When the band of the symmetric Mo-O stretch of O bonded to Hf and Mo (one mode per cell) at the reacting site before the step O-MoO2Cl* + H2O → O-MoO2(OH)* + HCl (earlier: MoO2Cl2 binds at O-H and loses Cl as HCl) on hydroxylated monoclinic HfO2(-111), with 2.3 terminal OH and 2.3 bridging OH per nm² (1.3 nm² cell) is calculated with PBEsol (remark: such values missed their lab check in r2SCAN+rVV10), the wave number (harmonic) is 863 cm^-1.

When the band of the rock of CH3 bonded to C (the highest in wavenumber of 5 such; 2 modes per cell) at the reacting site after the step O-SiMe3* + [AlMe2(OiPr)]2 → O-Al2Me3(OiPr)2* + SiMe4 (earlier: SiMe3(NMe2) binds at O-H and loses NMe2 as HNMe2) on α-cristobalite SiO2(101) with 4.9 single silanols per nm² (1.6 nm² cell) is calculated with PBEsol (remark: such values missed their lab check in r2SCAN+rVV10; the product may have lower forms), the intensity-weighted centroid of the harmonic frequencies is 1150 cm^-1.

When a hydrogen interstitial adjacent to a magnesium-for-boron substitution in h-BN in P6_3/mmc (at the measured lattice, charge +1, C1 but nearly Cs symmetry, local vibrational mode: the only one, mainly a stretch of N-H) is calculated with RPBE, the wave number within the harmonic approximation is 3399 cm^-1.

When the band of the bend of SiH bonded to three Si (6 modes per cell) at the reacting site after the step Si-H* + Hf(OMe)4 → Si-Hf(OMe)3* + MeOH on H–Si(100)(2×1) with one Si–H bond per dimer atom (1.2 nm² supercell) is calculated with r2SCAN+rVV10 (remark: the product may have lower forms), the intensity-weighted centroid of the harmonic frequencies is 623 cm^-1 and the harmonic frequency of the deuterated isotopologue (D replacing H) is 461 cm^-1.